First-principles data

(001)-oriented anatase TiO2 after surface hydroxylation (4.7 × 10¹⁴ terminal OH groups/cm²), Ti atom (in C7H11NTi; bonded to N and 5 C, and to 2 O of the surface) of the adsorbed product of the step O-H* + O-Ti(C5H5)(NMe2)2* → (O)2Ti(C5H5)(NMe2)* + HNMe2 (earlier: TiCp(NMe2)3 binds at O-H and loses NMe2 as HNMe2), coverage 0.78 per nm²; HSE06 ΔSCF on r²SCAN+rVV10 geometries (remark: not checked against measurements; the real surface's full reconstruction is left out; the product may have lower forms; less sure for a transition metal in a compound); core-level Ti 2p3/2 binding-energy shift (relative to Ti bonded to 3 N and 5 C in gaseous TiCp(NMe2)3): 1.22 eV